formula	symmetry	system	functional	remark	result
pristine surface of amorphous Al₂O₃	-	Cl atom (bonded to Ti, and to Al of the surface; one of 2 alike) of intact adsorbed TiCl4, adsorbed at an areal density of 0.90/nm²	PBEsol ΔSCF on r2SCAN+rVV10 geometries	its lab check passed, but had no case like this; one small patch, and a learned potential made the glass; at best metastable, as a reacted form is lower	binding energy Eb of the chlorine 2p3/2 level with respect to the vacuum level of the surface without adsorbates (calibrated to one measured line) 205.29 eV
adsorbate-free Pd(111)	-	Mo atom (bonded to 6 C, and to Pd of the surface) of intact adsorbed Mo(CO)6, adsorbed at an areal density of 0.95/nm²	r2SCAN ΔSCF on r2SCAN+rVV10 geometries	not checked against measurements; at best metastable, as a reacted form is lower; less sure for a transition metal in a compound	vacuum-referenced Mo 3d5/2 binding-energy shift from Mo bonded to 6 C in gas-phase molybdenum hexacarbonyl (using the adsorbate-free surface's work function) -1.76 eV; initial-state part of the Mo 3d5/2 shift (relative to Mo bonded to 6 C in gaseous hexacarbonylmolybdenum, after adding the adsorbate-free surface's work function) 0.77 eV; final-state (screening) part of the Mo 3d5/2 shift (relative to Mo bonded to 6 C in gaseous hexacarbonylmolybdenum, after adding the adsorbate-free surface's work function) -2.53 eV
beta-Si3N4	P63/m	Ge on Si's site next to Ti on Si's site, charge 0, atom: N with 1 Si at 1.71 Å, 1 Ge at 1.82 Å and 1 Ti at 1.87 Å, 1.8 Å from the defect	HSE06 ΔSCF on r2SCAN geometries	such values missed their lab check	N 1s core-level shift relative to the same site in the perfect crystal -0.40 eV; N 1s XPS chemical shift vs. the mean of all nitrogen sites in the defect-free crystal -0.30 eV
excess fluorine atom in a-Ta₅₀N₃₂O₁₈	-	avg. over cells, lowest-energy site occupancy 1/2, equilibrium with F₂ (ideal gas)	r²SCAN	not checked against measurements; a site's energy may be too low, if the glass itself settled; a cell of the glass isn't fully settled; a most stable site has a host atom moved to another place, and a lower one may have been missed; a learned potential made the glass	common logarithm of the gas pressure p (bar) at 25 °C -143.1; common logarithm of the gas pressure p (bar) at 100 °C -112.6; common logarithm of the gas pressure p (bar) at 400 °C -58.6
adsorbate-free Cu(111)	-	N atom (in C6H18N3Sn; bonded to 2 C and Sn; one of 2 alike) of reacted Sn(NMe2)4 (split into C6H18N3Sn (on Cu) and C2H6N (on Cu)), adsorbed at an areal density of 0.67/nm²	r2SCAN on r2SCAN+rVV10 geometries	other products may be lower	net Bader charge of the nitrogen atom in the ground state -1.28 e; atoms-in-molecules (AIM) charge on N with the core vacancy present and its charge counted -1.18 e; Bader electron gain ΔN of the adsorbate in response to core ionization (overestimates the transferred charge) 0.62; max–min spread in initial-state N 1s chemical shifts among like atoms 0.23 eV
monoclinic ZrO₂	-	Mo_Zr, charge -1, spin 3/2, about C1 symmetry, nucleus: O with 2 Zr at 2.04 to 2.12 Å and 1 Mo at 2.12 Å, 2.12 Å from the atom with the most spin	PBEsol on HSE06 geometries	-	¹⁷O A_iso 2.50 MHz; ¹⁷O anisotropic HFCC A_aniso (A∥ = A_iso + 2A_aniso) 1.23 MHz; ¹⁷O quadrupole coupling constant -2.05 MHz; integrated spin magnetization in the atom's Voronoi volume 0.074 electrons
gas-phase silylation MoHCp(CO)3 + SiH4 → MoH(SiH3)(CO)3 + CpH	-	-	transition-state theory with Eckart tunneling on r2SCAN-D4//ωB97X-D3(BJ)	not checked against measurements; a lower saddle may exist	common logarithm of the high-pressure limiting rate coefficient in cm³ molecule⁻¹ s⁻¹ at 100 °C -42.1; common logarithm of the high-pressure limiting rate coefficient in cm³ molecule⁻¹ s⁻¹ at 200 °C -35.6; common logarithm of the high-pressure limiting rate coefficient in cm³ molecule⁻¹ s⁻¹ at 300 °C -31.6; common logarithm of the high-pressure limiting rate coefficient in cm³ molecule⁻¹ s⁻¹ at 400 °C -28.7
In₂O₃ (Ia-3) doped with selenium to 9.5×10²⁰ cm⁻³ (2.08% of the oxygen sites)	-	non-SOC calculation, ordered array of neutral impurities, host at its undoped r2SCAN lattice constants	r²SCAN	the same calculation in HSE06 missed its lab check; other states lie between the host-like edges	theoretical change in Eg with doping (host-like valence edge to host-like conduction edge) 0.108 eV